Simulation summary

BaSrB2S5 (P1) was studied in LDA (remark: doubtful: it includes the strain energy of another functional's geometry), where its energy of mixing from Sr2B2S5 and Ba2B2S5 in the P1 structure equals 16.34 meV/atom.